Computed values

## luzonite Ga0.75Al0.25As (P-43m), Pt-for-Al substitution (Pt(Al)), chemically ordered alloy, elemental reservoirs (Δμ_i = 0 for all species)
r2SCAN with HSE06 band edges results
remark: a lower state may be missing; not checked against measurements
formation energy with Fermi level in mid gap: 2.38 eV
most stable charge with Fermi level in mid gap: 0.00 e

## cubic ordered Mg0.125Zn0.875Se (F-43m), Sb-for-Mg substitution (Sb(Mg)), chemically ordered alloy, elemental reservoirs (Δμ_i = 0 for all species)
rev-vdW-DF2 with HSE06 band edges results
remark: not checked against measurements
formation energy with Fermi level in mid gap: 3.55 eV
most stable charge with Fermi level in mid gap: 1 e

## normal spinel MgAl2O4, Zn-for-Al substitution (Zn(Al)), using elemental reference phases for the atomic chemical potentials
hybrid DFT (HSE06) results
remark: a lower state may be missing; not checked against measurements
formation energy with Fermi level in mid gap: 4.64 eV
most stable charge with Fermi level in mid gap: -1 e
formation energy with Fermi level at valence band top (charge +1): 6.09 eV
formation energy with Fermi level at valence band top (charge 0): 6.83 eV
formation energy with Fermi level at valence band top (charge -1): 8.23 eV

## tetragonal PbTiO3, Mn-for-Pb substitution (Mn(Pb)), using elemental reference phases for the atomic chemical potentials
hybrid DFT (HSE06) results
remark: a hybrid suits this metal reservoir poorly; not checked against measurements
formation energy with Fermi level in mid gap: -1.57 eV
most stable charge with Fermi level in mid gap: 1 e
formation energy with Fermi level at valence band top (charge +1): -3.13 eV
formation energy with Fermi level at valence band top (charge 0): -1.54 eV
formation energy with Fermi level at valence band top (charge -1): 1.37 eV

## hexagonal La2O3, Ga-for-La substitution (Ga(La)), using elemental reference phases for the atomic chemical potentials
r2SCAN with HSE06 band edges results
remark: not checked against measurements
formation energy with Fermi level in mid gap: 4.71 eV
most stable charge with Fermi level in mid gap: 0.00 e

## cubic SrTiO3 (Pm-3m), interstitial Pd, with the pure elements as reservoirs
hybrid DFT (HSE06) results
remark: a lower state may be missing; a hybrid suits this metal reservoir poorly; not checked against measurements
formation energy with Fermi level in mid gap: 2.58 eV
most stable charge with Fermi level in mid gap: 2 e
formation energy with Fermi level at valence band top (charge +2): -0.75 eV
formation energy with Fermi level at valence band top (charge +1): 2.01 eV
formation energy with Fermi level at valence band top (charge 0): 5.14 eV

## cubic ordered Mg0.75Cd0.25Te (P-43m), Sc-for-Cd substitution (Sc(Cd)), chemically ordered alloy, elemental reservoirs (Δμ_i = 0 for all species)
hybrid DFT (HSE06) results
remark: a hybrid suits this metal reservoir poorly; not checked against measurements
formation energy with Fermi level in mid gap: -1.24 eV
most stable charge with Fermi level in mid gap: 1 e
formation energy with Fermi level at valence band top (charge +1): -2.61 eV
formation energy with Fermi level at valence band top (charge 0): -0.47 eV

## rhombohedral Bi2Te3 (R-3m), P-for-Te substitution (P(Te)), 6c site, nearest neighbors 3 Bi + 2 Te, mean bond length 3.36 Å, elemental reservoirs with Δμ = 0
rev-vdW-DF2 with HSE06 band edges results
remark: not checked against measurements
formation energy with Fermi level in mid gap: 1.01 eV
most stable charge with Fermi level in mid gap: -1 e

## rhombohedral YOF (R-3m), Li on Y's site, with the pure elements as reservoirs
hybrid DFT (HSE06) results
remark: a hybrid suits this metal reservoir poorly; not checked against measurements
formation energy with Fermi level in mid gap: 6.00 eV
most stable charge with Fermi level in mid gap: -2 e
formation energy with Fermi level at valence band top (charge 0): 8.61 eV
formation energy with Fermi level at valence band top (charge -2): 12.64 eV

## cubic ordered In0.25Al0.75P (P-43m), Hf-for-In substitution (Hf(In)), chemically ordered alloy, elemental reservoirs (Δμ_i = 0 for all species)
rev-vdW-DF2 with HSE06 band edges results
remark: not checked against measurements
formation energy with Fermi level in mid gap: -0.09 eV
most stable charge with Fermi level in mid gap: 1 e

## cubic ordered Mg0.25Zn0.75Se (P-43m), vanadium-for-Mg substitution, chemically ordered alloy, elemental reservoirs (Δμ_i = 0 for all species)
r2SCAN with HSE06 band edges results
remark: not checked against measurements
formation energy with Fermi level in mid gap: 1.54 eV
most stable charge with Fermi level in mid gap: 1 e

## InAlP2 (P-4m2), Mn on In's site, with the pure elements as reservoirs
r2SCAN with HSE06 band edges results
remark: not checked against measurements
formation energy with Fermi level in mid gap: 0.14 eV
most stable charge with Fermi level in mid gap: -1 e